crystal & symmetry & case & theory & calculated bandgap energy [eV] \\
\hline
RbYMg2Se4 & R-3m & - & an optimally tuned hybrid with spin-orbit coupling & 4.00 \\
K₂AgAs & Cmcm & - & DD-RSH-CAM with spin-orbit coupling & 2.25 \\
YbAuBi & P63mc & - & HSE06 & 0.00 \\
K₂NaAlH₅ & C2 & - & HSE06 & 0.73 \\
Sc₅CuAs₃ & P6₃/mcm & - & PBE & 0.00 \\
KTcF₆ & R3̄ & - & r²SCAN+rVV10 & 0.38 \\
SnTa₂MoS₆ & P6₃22 & start: r²SCAN & GW (G0W0 from r²SCAN) & 0.93 \\
NaMgI3 & R-3 & start: r²SCAN & GW (G0W0 from r²SCAN) & 5.58 \\
Fr₂BeOs(CN)₆ & Fm3̄m & - & r²SCAN+rVV10 & 4.26 \\
Cs₈WMo₃O₁₆ & Pm & - & HSE06 & 6.33 \\
CsNb3O2N4 & Immm & - & r²SCAN+rVV10 & 1.52 \\
InAl₂AsP₂ & Cmc2₁ & - & HSEsol & 2.22 \\